Computed values

r2SCAN predicts that Ag₂SiS₃ (P2₁/c, no. 14) has a shear elastic modulus of 14 GPa and a Young's modulus of 37 GPa.

r²SCAN+rVV10 predicts that Tl₆CdBr₈ (Fm3̄m, no. 225) has an average volume per atom of 37 Å3/atom.

r2SCAN predicts that SrNiAl₄ (Pmma, no. 51) has an average volume per atom of 19 Å3/atom.

r²SCAN, harmonic gives D8m W₅Si₃ a r2SCAN wavenumber of the lowest Γ-point optical phonon (negative when imaginary) of 100 cm^-1, a highest Γ-point phonon frequency without LO-TO splitting (r2SCAN) of 472 cm^-1, a r2SCAN frequency of the softest cell-doubling mode (imaginary shown as negative) of 62 cm^-1, a r²SCAN minimum phonon frequency (negative if imaginary, otherwise set to 0) of 0 cm^-1, a highest phonon frequency calculated with r2SCAN of 472 cm^-1 and a r2SCAN phonon frequency averaged over all modes of 221 cm^-1.

r2SCAN predicts that MgPdSn (F4̄3m, no. 216) has a formation energy of -0.6 eV atom⁻¹.

RPBE gives the (011) surface of SrAuGa (Imm2) (remark: relaxed again to a volume 10% larger than its try's) a H₂O adsorption energy (RPBE) of -0.51 eV.

G0W0 from r²SCAN gives In₂SnO₅ (Cmcm, no. 63) a computed difference between the direct and fundamental G0W0 band gaps without excitonic effects of 0.13 eV.

r2SCAN predicts that a TiPdGe(1 1 2) slab (Pnma, no. 62) has a work function φ of 4.6 eV.